LiLaBi2 (P4/nmm, tetragonal), DFT-r2SCAN optimised crystal structure by r2SCAN + Boltzmann transport with a constant mean free path (remark: this method missed its lab check; without dispersion, so weakly bound layers or chains may lie too far apart; the bands' parts of the mean Hall coefficient nearly cancel, so unequal scattering could change even its sign; so anisotropic that a polycrystal's value can lie far from the mean) => apparent carrier concentration from the magnitude of the mean Hall coefficient at 295 K 9.64 ×10²² cm⁻³, Hall mobility per nanometre of carrier mean free path (T = 295 K) 0.234 cm2/V·s
CaPb3 (Pm-3m, cubic), DFT-r2SCAN optimised crystal structure by LAK + Boltzmann transport with a constant mean free path (remark: the same calculation in r2SCAN missed its lab check; the lattice has imaginary phonons at 295 K in one or more functionals) => apparent carrier concentration from the magnitude of the mean Hall coefficient at 295 K 0.248 ×10²² cm⁻³, Hall mobility per nanometre of carrier mean free path (T = 295 K) 10.4 cm2/V·s
HfBi2 (Pnnm, orthorhombic), at the r2SCAN equilibrium geometry, lattice constants ordered c < a < b by HSE06 + Boltzmann transport with a constant mean free path (remark: the same calculation in r2SCAN missed its lab check; without dispersion, so weakly bound layers or chains may lie too far apart; the mean Hall coefficient's sign depends on the scattering that is assumed; so anisotropic that a polycrystal's value can lie far from the mean) => apparent carrier concentration from the magnitude of the mean Hall coefficient at 295 K 0.257 ×10²² cm⁻³, Hall mobility per nanometre of carrier mean free path (T = 295 K) 3.18 cm2/V·s
HfRhGe (Pnma, orthorhombic), relaxed using the r2SCAN functional, b the shortest axis and c the longest by HSE06 + Boltzmann transport with a constant mean free path (remark: the same calculation in r2SCAN missed its lab check) => apparent carrier concentration from the magnitude of the mean Hall coefficient at 295 K 10.1 ×10²² cm⁻³, Hall mobility per nanometre of carrier mean free path (T = 295 K) 0.369 cm2/V·s
C15 LaOs2, DFT-r2SCAN optimised crystal structure by r2SCAN with spin–orbit coupling + Boltzmann transport with a constant mean free path (remark: the same calculation in r2SCAN missed its lab check) => apparent carrier concentration from the magnitude of the mean Hall coefficient at 295 K 4.72 ×10²² cm⁻³, Hall mobility per nanometre of carrier mean free path (T = 295 K) 1.13 cm2/V·s
Na2Tl (C222_1, orthorhombic), at the r2SCAN equilibrium geometry, lattice constants ordered a < c < b by r2SCAN + Boltzmann transport with a constant mean free path (remark: this method missed its lab check; its Fermi surface is small, so slight doping could change this greatly) => apparent carrier concentration from the magnitude of the mean Hall coefficient at 295 K 0.0791 ×10²² cm⁻³, Hall mobility per nanometre of carrier mean free path (T = 295 K) 4.88 cm2/V·s
Ca4Pd4Si3 (C2/c), r2SCAN structure, axes b < c < a by r2SCAN with spin–orbit coupling + Boltzmann transport with a constant mean free path (remark: the same calculation in r2SCAN missed its lab check) => apparent carrier concentration from the magnitude of the mean Hall coefficient at 295 K 2.29 ×10²² cm⁻³, Hall mobility per nanometre of carrier mean free path (T = 295 K) 0.911 cm2/V·s
ZrPtAl (P-62c), r2SCAN structure by r2SCAN + Boltzmann transport with a constant mean free path (remark: this method missed its lab check; so anisotropic that a polycrystal's value can lie far from the mean) => apparent carrier concentration from the magnitude of the mean Hall coefficient at 295 K 0.930 ×10²² cm⁻³, Hall mobility per nanometre of carrier mean free path (T = 295 K) 2.83 cm2/V·s
SrPdTl2 (Cmcm, orthorhombic), at the r2SCAN equilibrium geometry, lattice constants ordered a < c < b by PBEsol + Boltzmann transport with a constant mean free path (remark: the same calculation in r2SCAN missed its lab check) => apparent carrier concentration from the magnitude of the mean Hall coefficient at 295 K 4.13 ×10²² cm⁻³, Hall mobility per nanometre of carrier mean free path (T = 295 K) 0.966 cm2/V·s
Ca2MgPt2 (Immm), r2SCAN structure, axes a < b < c by LAK + Boltzmann transport with a constant mean free path (remark: the same calculation in r2SCAN missed its lab check) => apparent carrier concentration from the magnitude of the mean Hall coefficient at 295 K 7.75 ×10²² cm⁻³, Hall mobility per nanometre of carrier mean free path (T = 295 K) 0.547 cm2/V·s
BaIrP (P2_13, cubic), DFT-r2SCAN optimised crystal structure by HSE06 + Boltzmann transport with a constant mean free path (remark: the same calculation in r2SCAN missed its lab check) => apparent carrier concentration from the magnitude of the mean Hall coefficient at 295 K 0.619 ×10²² cm⁻³, Hall mobility per nanometre of carrier mean free path (T = 295 K) 2.59 cm2/V·s
LaMgRh (Pnma, orthorhombic), relaxed using the r2SCAN functional, b the shortest axis and c the longest by LAK + Boltzmann transport with a constant mean free path (remark: the same calculation in r2SCAN missed its lab check; so anisotropic that a polycrystal's value can lie far from the mean) => apparent carrier concentration from the magnitude of the mean Hall coefficient at 295 K 1.79 ×10²² cm⁻³, Hall mobility per nanometre of carrier mean free path (T = 295 K) 1.30 cm2/V·s
B19 MoRh, relaxed using the r2SCAN functional, b the shortest axis and c the longest by r2SCAN + Boltzmann transport with a constant mean free path (remark: this method missed its lab check; the lattice has imaginary phonons at 295 K in one or more functionals) => apparent carrier concentration from the magnitude of the mean Hall coefficient at 295 K 4.44 ×10²² cm⁻³, Hall mobility per nanometre of carrier mean free path (T = 295 K) 2.22 cm2/V·s
YVB4 (Pbam, orthorhombic), at the r2SCAN equilibrium geometry, lattice constants ordered c < a < b by LAK + Boltzmann transport with a constant mean free path (remark: the same calculation in r2SCAN missed its lab check; so anisotropic that a polycrystal's value can lie far from the mean) => apparent carrier concentration from the magnitude of the mean Hall coefficient at 295 K 0.704 ×10²² cm⁻³, Hall mobility per nanometre of carrier mean free path (T = 295 K) 2.11 cm2/V·s
LiPd2Sn (Fm-3m, cubic), DFT-r2SCAN optimised crystal structure by PBEsol + Boltzmann transport with a constant mean free path (remark: the same calculation in r2SCAN missed its lab check; the lattice has imaginary phonons at 295 K in one or more functionals) => apparent carrier concentration from the magnitude of the mean Hall coefficient at 295 K 124 ×10²² cm⁻³, Hall mobility per nanometre of carrier mean free path (T = 295 K) 0.0609 cm2/V·s
RuSn2 (I4/mcm, tetragonal), DFT-r2SCAN optimised crystal structure by HSE06 + Boltzmann transport with a constant mean free path (remark: the same calculation in r2SCAN missed its lab check) => apparent carrier concentration from the magnitude of the mean Hall coefficient at 295 K 3.94 ×10²² cm⁻³, Hall mobility per nanometre of carrier mean free path (T = 295 K) 1.43 cm2/V·s
BaPt2Cd4 (P4_2/mnm, tetragonal), DFT-r2SCAN optimised crystal structure by r2SCAN + Boltzmann transport with a constant mean free path (remark: this method missed its lab check; the bands' parts of the mean Hall coefficient nearly cancel, so unequal scattering could change even its sign) => apparent carrier concentration from the magnitude of the mean Hall coefficient at 295 K 8.85 ×10²² cm⁻³, Hall mobility per nanometre of carrier mean free path (T = 295 K) 0.400 cm2/V·s
CaNi2As2 (I4/mmm), r2SCAN structure by HSE06 + Boltzmann transport with a constant mean free path (remark: the same calculation in r2SCAN missed its lab check) => apparent carrier concentration from the magnitude of the mean Hall coefficient at 295 K 7.35 ×10²² cm⁻³, Hall mobility per nanometre of carrier mean free path (T = 295 K) 0.689 cm2/V·s
platinum digermanide (PtGe2) (Pnnm, orthorhombic), at the r2SCAN equilibrium geometry, lattice constants ordered c < a < b by r2SCAN + Boltzmann transport with a constant mean free path (remark: this method missed its lab check) => apparent carrier concentration from the magnitude of the mean Hall coefficient at 295 K 1.11 ×10²² cm⁻³, Hall mobility per nanometre of carrier mean free path (T = 295 K) 3.35 cm2/V·s
Pd5Cu5B2 (F-43m, cubic), DFT-r2SCAN optimised crystal structure by r2SCAN with spin–orbit coupling + Boltzmann transport with a constant mean free path (remark: the same calculation in r2SCAN missed its lab check; may not be converged) => apparent carrier concentration from the magnitude of the mean Hall coefficient at 295 K 2.90 ×10²² cm⁻³, Hall mobility per nanometre of carrier mean free path (T = 295 K) 0.953 cm2/V·s
Li5Sn2 (R-3m, rhombohedral), DFT-r2SCAN optimised crystal structure by HSE06 + Boltzmann transport with a constant mean free path (remark: the same calculation in r2SCAN missed its lab check) => apparent carrier concentration from the magnitude of the mean Hall coefficient at 295 K 1.83 ×10²² cm⁻³, Hall mobility per nanometre of carrier mean free path (T = 295 K) 1.35 cm2/V·s
B2 YAg, DFT-r2SCAN optimised crystal structure by PBEsol + Boltzmann transport with a constant mean free path (remark: the same calculation in r2SCAN missed its lab check) => apparent carrier concentration from the magnitude of the mean Hall coefficient at 295 K 4.33 ×10²² cm⁻³, Hall mobility per nanometre of carrier mean free path (T = 295 K) 1.12 cm2/V·s
Mg5Tl2 (Ibam, orthorhombic), at the r2SCAN equilibrium geometry, lattice constants ordered c < a < b by PBEsol + Boltzmann transport with a constant mean free path (remark: the same calculation in r2SCAN missed its lab check) => apparent carrier concentration from the magnitude of the mean Hall coefficient at 295 K 8.02 ×10²² cm⁻³, Hall mobility per nanometre of carrier mean free path (T = 295 K) 0.512 cm2/V·s
TlMo6Se8 (R-3, rhombohedral), DFT-r2SCAN optimised crystal structure by PBEsol + Boltzmann transport with a constant mean free path (remark: the same calculation in r2SCAN missed its lab check) => apparent carrier concentration from the magnitude of the mean Hall coefficient at 295 K 3.14 ×10²² cm⁻³, Hall mobility per nanometre of carrier mean free path (T = 295 K) 0.448 cm2/V·s
La3Pd4Ge4 (Immm, orthorhombic), r2SCAN-relaxed structure, a < b < c by r2SCAN with spin–orbit coupling + Boltzmann transport with a constant mean free path (remark: the same calculation in r2SCAN missed its lab check; so anisotropic that a polycrystal's value can lie far from the mean) => apparent carrier concentration from the magnitude of the mean Hall coefficient at 295 K 3.02 ×10²² cm⁻³, Hall mobility per nanometre of carrier mean free path (T = 295 K) 1.16 cm2/V·s
YNiAl (P-62m, hexagonal), DFT-r2SCAN optimised crystal structure by LAK + Boltzmann transport with a constant mean free path (remark: the same calculation in r2SCAN missed its lab check; so anisotropic that a polycrystal's value can lie far from the mean) => apparent carrier concentration from the magnitude of the mean Hall coefficient at 295 K 16.7 ×10²² cm⁻³, Hall mobility per nanometre of carrier mean free path (T = 295 K) 0.304 cm2/V·s
In5Bi3 (I4/mcm), r2SCAN structure by r2SCAN with spin–orbit coupling + Boltzmann transport with a constant mean free path (remark: the same calculation in r2SCAN missed its lab check; without dispersion, so weakly bound layers or chains may lie too far apart; may not be converged) => apparent carrier concentration from the magnitude of the mean Hall coefficient at 295 K 0.575 ×10²² cm⁻³, Hall mobility per nanometre of carrier mean free path (T = 295 K) 3.54 cm2/V·s
Heusler Ni2ZrAl, DFT-r2SCAN optimised crystal structure by PBEsol + Boltzmann transport with a constant mean free path (remark: the same calculation in r2SCAN missed its lab check; the lattice has imaginary phonons at 295 K in one or more functionals) => apparent carrier concentration from the magnitude of the mean Hall coefficient at 295 K 83.0 ×10²² cm⁻³, Hall mobility per nanometre of carrier mean free path (T = 295 K) 0.0799 cm2/V·s
Mo3S3Br (R-3), r2SCAN structure by PBEsol + Boltzmann transport with a constant mean free path (remark: the same calculation in r2SCAN missed its lab check) => apparent carrier concentration from the magnitude of the mean Hall coefficient at 295 K 5.39 ×10²² cm⁻³, Hall mobility per nanometre of carrier mean free path (T = 295 K) 0.314 cm2/V·s
hcp Mg (P63/mmc), r2SCAN structure by PBEsol + Boltzmann transport with a constant mean free path (remark: the same calculation in r2SCAN missed its lab check) => apparent carrier concentration from the magnitude of the mean Hall coefficient at 295 K 19.3 ×10²² cm⁻³, Hall mobility per nanometre of carrier mean free path (T = 295 K) 0.343 cm2/V·s
LuPb3 (Pm-3m, cubic), DFT-r2SCAN optimised crystal structure by r2SCAN with spin–orbit coupling + Boltzmann transport with a constant mean free path (remark: the same calculation in r2SCAN missed its lab check) => apparent carrier concentration from the magnitude of the mean Hall coefficient at 295 K 0.683 ×10²² cm⁻³, Hall mobility per nanometre of carrier mean free path (T = 295 K) 6.49 cm2/V·s
MgZn2-type KAg2, DFT-r2SCAN optimised crystal structure by r2SCAN + Boltzmann transport with a constant mean free path (remark: this method missed its lab check) => apparent carrier concentration from the magnitude of the mean Hall coefficient at 295 K 2.95 ×10²² cm⁻³, Hall mobility per nanometre of carrier mean free path (T = 295 K) 1.04 cm2/V·s